First-principles data

| Compound | Case | Functional | Length of the breaking O-C bond in the transition state [Å] | Magnitude of the TS imaginary frequency with the slab atoms held fixed [cm⁻¹] | Total net Bader charge of the adsorbed species in the TS geometry [e] | Zero-point energy contribution to the forward activation barrier [eV] |
|---|---|---|---|---|---|---|
| the reaction HCOOH* → CHOH* + O* on Ru(0001) precovered with 2.0 CH2CHCHCH2 per nm² | 1.02 nm² cell | rev-vdW-DF2 | 1.85 | 267 | -0.74 | -0.02 |
| dissociation of adsorbed CO2 into adsorbed CO and O on the Hf/N-terminated HfN(100) surface | - | rev-vdW-DF2 | 2.00 | 118 | -1.26 | -0.07 |
| HCOOH* → CHOH* + O* on Ir(111) with 2.5 Me-amd per nm² | 1.61 nm² cell, Me-amd: N,N'-dimethylacetamidinate | rev-vdW-DF2 | 2.06 | 344 | -0.70 | -0.03 |